Calculated properties

Calculations on Pb5STe4 (space group R-3m) with DFT-LDA (remark: doubtful) yield a conduction-band effective mass of 0.12 m0.
Calculations on a (001) slab of SnGaMn (space group I4/mmm) (12.2 Å thick) with PET-OMat-S (machine-learned potential) yield a surface energy of 0.6 J m-2.
Calculations on a (100) slab of Zr2Hf2CN (space group Cmmm) (15.1 Å thick) with r2SCAN meta-GGA yield a work function φ of 3.4 eV.
Calculations on the (11-20) surface of Nb2CSi (space group P63/mmc) (4.8 Å film) with rev-vdW-DF2 yield a near-Fermi-level density of states (DOS, window half-width ≈ 0.2 eV) of 0.392 states/eV per atom.
With MS-B86bl, we obtain for a (010) slab of Sc3P2 (space group Pnma) (7.5 Å thick) a near-Fermi-level density of states (DOS, window half-width ≈ 0.2 eV) of 0.757 states/eV per atom.
Calculations on ZnAl2SeTe3 (space group P1) with PBEsol+D3(BJ) yield a conduction-band effective mass of 0.20 m0.
Calculations on a neutral N interstitial in La3Sb (space group Pm-3m) (32-atom cell) with r2SCAN meta-GGA yield a largest displacement of a host atom of 0.024 Å.
With DFT-LDA, we obtain for a Pd substitutional on Cu (Pd_{Cu}) (site 1 of 4) in Al2Cu4Ni (space group R3m) (Pd doping level: 25%) a near-Fermi-level density of states (DOS, window half-width ≈ 0.4 eV) of 0.456 states/eV per atom.